Simulation summary

## Si-terminated fluorite CoSi2(111) with a flat, clean surface, as-cut spacing of 1.53 Å from the top layer to the (Si) layer below, primitive surface cell
LAK + Boltzmann transport results
remark: the same calculation in r2SCAN missed its lab check on pure metals
diffuseness 1 - p of electron scattering (share of drift momentum lost, 0 if specular): 0.293
added resistivity times thickness per surface of a thick film: 5.59 μΩ cm nm
diffuseness 1 - p of electron scattering (share of drift momentum lost, 0 if specular) (before relaxation): 0.288
added resistivity times thickness per surface of a thick film (if it were fully diffuse): 19.05 μΩ cm nm

## AuAl$_2$(110) (CaF2 structure) with 1 H_ads per cell, surface area per cell: 153 Å²
LAK + Boltzmann transport results
remark: the same calculation in r2SCAN missed its lab check on pure metals; the bare face reconstructs in this cell
diffuseness 1 - p of electron scattering (share of drift momentum lost, 0 if specular): 0.387
added resistivity times thickness per surface of a thick film (averaged over current directions): 6.88 μΩ cm nm
added resistivity times thickness per surface of a thick film (current along [1-10]): 5.27 μΩ cm nm
added resistivity times thickness per surface of a thick film (current along [001]): 8.49 μΩ cm nm
diffuse-scattering cross-section per defect: 16.3 Å²
rise in resistivity times thickness over the clean surface's, scaled to one defect per nm²: 2.90 μΩ cm nm

## hcp Ru(11-20) with 7.5 H atoms per nm², deposited at random and annealed, mean of 2 samples, 80 Å² surface cell
PBEsol + Boltzmann transport results
remark: the same calculation in r2SCAN missed its lab check
diffuseness 1 - p of electron scattering (share of drift momentum lost, 0 if specular): 0.727
added resistivity times thickness per surface of a thick film (averaged over current directions): 5.63 μΩ cm nm
added resistivity times thickness per surface of a thick film (current along [0001]): 3.00 μΩ cm nm
added resistivity times thickness per surface of a thick film (current along [1-100]): 8.26 μΩ cm nm

## Al/Cu-terminated C2/m CuAl(100) with a flat, clean surface, primitive surface cell, cell with β = 125°
LAK + Boltzmann transport results
remark: the same calculation in r2SCAN missed its lab check on pure metals
diffuseness 1 - p of electron scattering (share of drift momentum lost, 0 if specular): 0.282
added resistivity times thickness per surface of a thick film (averaged over current directions): 5.78 μΩ cm nm
added resistivity times thickness per surface of a thick film (current along [010]): 4.41 μΩ cm nm
added resistivity times thickness per surface of a thick film (current along [001]): 7.14 μΩ cm nm
diffuseness 1 - p of electron scattering (share of drift momentum lost, 0 if specular) (before relaxation): 0.249
added resistivity times thickness per surface of a thick film (if it were fully diffuse): 20.48 μΩ cm nm

## PdSi(010) (MnP structure type) with a single N atom adsorbed per surface supercell, surface area per cell: 137 Å²
r²SCAN + Boltzmann transport results
remark: this method missed its lab check on pure metals
diffuseness 1 - p of electron scattering (share of drift momentum lost, 0 if specular): 0.744
added resistivity times thickness per surface of a thick film (averaged over current directions): 17.10 μΩ cm nm
added resistivity times thickness per surface of a thick film (current along [100]): 14.47 μΩ cm nm
added resistivity times thickness per surface of a thick film (current along [001]): 19.73 μΩ cm nm
diffuse-scattering cross-section per defect: 40.5 Å²
rise in resistivity times thickness over the clean surface's, scaled to one defect per nm²: 9.32 μΩ cm nm

## RuAl(110) (CsCl structure type) with a single Ta atom adsorbed per surface supercell, surface area per cell: 101 Å²
r²SCAN + Boltzmann transport results
remark: this method missed its lab check on pure metals
diffuseness 1 - p of electron scattering (share of drift momentum lost, 0 if specular): 0.629
added resistivity times thickness per surface of a thick film (averaged over current directions): 6.86 μΩ cm nm
added resistivity times thickness per surface of a thick film (current along [001]): 2.44 μΩ cm nm
added resistivity times thickness per surface of a thick film (current along [1-10]): 11.29 μΩ cm nm
diffuse-scattering cross-section per defect: 21.9 Å²
rise in resistivity times thickness over the clean surface's, scaled to one defect per nm²: 2.39 μΩ cm nm

## P63/mmc Al3Ir(11-20) with a flat, clean surface, primitive surface cell
r²SCAN + Boltzmann transport results
remark: this method missed its lab check on pure metals
diffuseness 1 - p of electron scattering (share of drift momentum lost, 0 if specular): 0.152
added resistivity times thickness per surface of a thick film (averaged over current directions): 7.20 μΩ cm nm
added resistivity times thickness per surface of a thick film (current along [1-100]): 13.66 μΩ cm nm
added resistivity times thickness per surface of a thick film (current along [0001]): 0.87 μΩ cm nm
diffuseness 1 - p of electron scattering (share of drift momentum lost, 0 if specular) (before relaxation): 0.317
added resistivity times thickness per surface of a thick film (if it were fully diffuse): 47.41 μΩ cm nm

## bcc W(110) under a thin melt-quenched Ta layer, film areal density 28×10¹⁴ cm⁻², averaged over 2 structural models, A = 114 Å²
PBEsol + Boltzmann transport results
remark: the same calculation in r2SCAN missed its lab check; a learned potential made the layer; so thin a layer can crystallize, which makes the result depend on the cell; the samples are probably one ordered structure
diffuseness 1 - p of electron scattering (share of drift momentum lost, 0 if specular): 0.032
added resistivity times thickness per surface of a thick film (averaged over current directions): 0.43 μΩ cm nm
added resistivity times thickness per surface of a thick film (current along [001]): 0.34 μΩ cm nm
added resistivity times thickness per surface of a thick film (current along [1-10]): 0.52 μΩ cm nm

## PtSi(010) (MnP structure type) with a single F atom adsorbed per surface supercell, surface area per cell: 134 Å²
r²SCAN + Boltzmann transport results
remark: this method missed its lab check on pure metals
diffuseness 1 - p of electron scattering (share of drift momentum lost, 0 if specular): 0.544
added resistivity times thickness per surface of a thick film (averaged over current directions): 15.85 μΩ cm nm
added resistivity times thickness per surface of a thick film (current along [100]): 16.85 μΩ cm nm
added resistivity times thickness per surface of a thick film (current along [001]): 14.82 μΩ cm nm
diffuse-scattering cross-section per defect: 31.8 Å²
rise in resistivity times thickness over the clean surface's, scaled to one defect per nm²: 9.25 μΩ cm nm

## fcc Ir(322) with a flat, clean surface, primitive surface cell
PBEsol with spin–orbit coupling + Boltzmann transport results
remark: the same calculation in r2SCAN missed its lab check
diffuseness 1 - p of electron scattering (share of drift momentum lost, 0 if specular): 0.729
added resistivity times thickness per surface of a thick film (averaged over current directions): 4.83 μΩ cm nm
added resistivity times thickness per surface of a thick film (current along [01-1]): 3.89 μΩ cm nm
added resistivity times thickness per surface of a thick film (current along [4-3-3]): 5.78 μΩ cm nm
diffuseness 1 - p of electron scattering (share of drift momentum lost, 0 if specular) (before relaxation): 0.720
added resistivity times thickness per surface of a thick film (if it were fully diffuse): 6.63 μΩ cm nm

## O/bcc-W(110) (7.9 atoms nm⁻², randomly deposited, then annealed), configurational average (2 samples), supercell area A = 114 Å²
PBEsol with spin–orbit coupling + Boltzmann transport results
remark: the same calculation in r2SCAN missed its lab check
diffuseness 1 - p of electron scattering (share of drift momentum lost, 0 if specular): 0.624
added resistivity times thickness per surface of a thick film (averaged over current directions): 9.84 μΩ cm nm
added resistivity times thickness per surface of a thick film (current along [001]): 11.83 μΩ cm nm
added resistivity times thickness per surface of a thick film (current along [1-10]): 7.84 μΩ cm nm

## fcc Rh(111) with an ordered adlayer of one O atom per primitive surface cell, primitive surface cell
r²SCAN + Boltzmann transport results
remark: this method missed its lab check; the layer's order was imposed; the layer has no moiré or disorder to scatter from
diffuseness 1 - p of electron scattering (share of drift momentum lost, 0 if specular): 0.518
added resistivity times thickness per surface of a thick film: 2.69 μΩ cm nm

## P21/m AuAl(010) with 15.0 O atoms per nm², deposited at random and annealed, mean of 2 samples, 160 Å² surface cell, cell with β = 92°
PBEsol + Boltzmann transport results
remark: the same calculation in r2SCAN missed its lab check on pure metals; a wider cell would probably scatter more
diffuseness 1 - p of electron scattering (share of drift momentum lost, 0 if specular): 0.688
added resistivity times thickness per surface of a thick film (averaged over current directions): 13.81 μΩ cm nm
added resistivity times thickness per surface of a thick film (current along [100]): 18.06 μΩ cm nm
added resistivity times thickness per surface of a thick film (current perpendicular to [100]): 9.55 μΩ cm nm

## fcc Rh(100) under a thin melt-quenched Si3N4 layer, layer of 48 atoms per nm², mean of 2 samples, 116 Å² surface cell
r²SCAN + Boltzmann transport results
remark: this method missed its lab check; a learned potential made the layer
diffuseness 1 - p of electron scattering (share of drift momentum lost, 0 if specular): 0.858
added resistivity times thickness per surface of a thick film: 5.71 μΩ cm nm

## L12 Al3Zr(111) roughened by 0.5 monolayer of its own atoms on random lattice sites, configurational average (2 samples), supercell area A = 116 Å²
LAK + Boltzmann transport results
remark: the same calculation in r2SCAN missed its lab check on pure metals; a wider cell would probably scatter more
diffuseness 1 - p of electron scattering (share of drift momentum lost, 0 if specular): 0.607
added resistivity times thickness per surface of a thick film: 10.67 μΩ cm nm

## θ-CuAl$_2$(001) (Al-term.) + 1 F(ads) per cell, surface area per cell: 144 Å²
r²SCAN + Boltzmann transport results
remark: this method missed its lab check on pure metals
diffuseness 1 - p of electron scattering (share of drift momentum lost, 0 if specular): 0.282
added resistivity times thickness per surface of a thick film: 5.61 μΩ cm nm
diffuse-scattering cross-section per defect: 14.1 Å²
rise in resistivity times thickness over the clean surface's, scaled to one defect per nm²: 2.80 μΩ cm nm